## C₁₂H₁₄N₂NiO₈ (P1̄, #2)
HSE06 results
computed direct gap Eg^dir: 3.51 eV

## BaMn₂Ru₄O₁₁ (C2/c, #15)
HSE06 results
computed direct gap Eg^dir: 0.60 eV

## CsFeF₃ (Cmmm, #65)
HSE06 results
computed direct gap Eg^dir: 4.18 eV

## K₂ZnH₄ (Pnma, #62)
HSE06 results
computed direct gap Eg^dir: 5.31 eV
computed electronic band gap Eg with SOC included: 5.26 eV